Calculated properties

r2SCAN run on C2 Sc9 Sn3 in P-3m1 finished: 3d orbital population per Sc atom (occupied states) = 1.8, scandium 3d band centre (filled states only, Fermi level at zero) = -2.04 eV, 5s orbital population per Sn atom (occupied states) = 1.4, tin 5s band centre (filled states only, Fermi level at zero) = -8.07 eV, 5p orbital population per Sn atom (occupied states) = 3.4, tin 5p band centre (filled states only, Fermi level at zero) = -2.73 eV
r2SCAN run on Pd1 S3 Sr1 Zr1 in P21/m finished: 4d orbital population per Pd atom (occupied states) = 9.2, palladium 4d band centre (filled states only, Fermi level at zero) = -3.09 eV, 4d orbital population per Zr atom (occupied states) = 2.7, 3p orbital population per S atom (occupied states) = 4.9, sulfur 3p band centre (filled states only, Fermi level at zero) = -4.17 eV
r²SCAN+rVV10 run on At1 Ba2 C2 in C2/c finished: 5p orbital population per Ba atom (occupied states) = 5.9, barium 5p band centre (filled states only, Fermi level at zero) = -14.31 eV, 2p orbital population per C atom (occupied states) = 3.4, carbon 2p band centre (filled states only, Fermi level at zero) = -4.39 eV, 6p orbital population per At atom (occupied states) = 5.7, astatine 6p band centre (filled states only, Fermi level at zero) = -4.62 eV
r2SCAN run on B7 F1 Mg3 O13 in R3c finished: 2p orbital population per B atom (occupied states) = 1.1, DOS-weighted average of E − E_VBM over occupied B 2p states = -5.50 eV, 2p orbital population per O atom (occupied states) = 5.0, DOS-weighted average of E − E_VBM over occupied O 2p states = -3.27 eV, 2p orbital population per F atom (occupied states) = 5.8, DOS-weighted average of E − E_VBM over occupied F 2p states = -3.98 eV